DFT results

1. Σ3(110) twist grain boundary in Mo with S substituted at both the loose site and the tight site: LDA (SIESTA, on a learned potential's structure, basis: double-ζ polarised, mesh ang: 32, reach ang: 12, transmission mesh ang: 130) specific resistance 0.8849 fΩ m²
2. Σ5(310) grain boundary in Cu with substitutional S at the loose site: LDA (CP2K, on a learned potential's structure) specific resistance 0.8124 fΩ m²
3. Mo Σ5(310) GB + C_i (site 1) + C_i (site 2): r2SCAN (CP2K, on a learned potential's structure) specific resistance 1.343 fΩ m²
4. (10-11) grain boundary in ruthenium with sulfur occupying interstitial position 2: r2SCAN (our DFT code, on a learned potential's structure, transmission mesh ang: 180) specific resistance 0.6989 fΩ m²
5. (31-40) ruthenium grain boundary: LDA (CP2K, unrelaxed, minimal basis) specific resistance 0.504 fΩ m²
6. Cu Σ5(310) GB with interstitial C (site 2) and substitutional O (large-volume site): LDA (SIESTA, on a learned potential's structure, single-ζ) specific resistance 1.490 fΩ m²
7. (10-11) grain boundary in Ru with interstitial O at site 1 and substitutional O at the loose site: r2SCAN (our DFT code, on a learned potential's structure) specific resistance 0.9692 fΩ m²
8. a (11-22) grain boundary in Ru with C in hole 2: r2SCAN (our DFT code, on a learned potential's structure) specific resistance 0.5893 fΩ m²